the Σ43 (761)[-111] symmetric tilt grain boundary in fcc Cu; r2SCAN; shortest Cu–Cu interatomic distance: 2.26 Å